monoclinic Ag3PO4 (space group C2/c); LDA; average electron effective mass 0.60 m_0
β-AlLiH4, -1% axial strain in the [001] direction; PBE+D3(BJ); average electron effective mass 0.50 m_0
trigonal Ga2CS (space group P3m1); PBEsol; average electron effective mass 0.37 m_0
monoclinic Zn2SnCaO4 (space group C2/m); LDA; average electron effective mass 0.28 m_0
orthorhombic ZnSiN2 (space group Pna2_1), -1% axial strain in the [001] direction; LDA; average electron effective mass 0.36 m_0
hexagonal MgSe (space group P6_3mc); LAK; average electron effective mass 0.23 m_0
monoclinic GaInO3 (space group C2/m); PBE; average electron effective mass 0.18 m_0
orthorhombic MgGeN2, +3% biaxial strain parallel to (001); vdW-DF-cx; average electron effective mass 0.23 m_0
LaYLu2O6 (space group R32), at 8 GPa; r2SCAN; average electron effective mass 0.58 m_0
tetragonal ordered Hg0.2Mg0.8Te (space group I-4); vdW-DF-cx; average electron effective mass 0.17 m_0
Li2TaSbO6 (space group R3); PBEsol; average electron effective mass 0.70 m_0
HfZr4O10 (space group I4/mmm), -2.25% biaxial strain in the (001) plane, other dimensions held; SCAN; average electron effective mass 0.75 m_0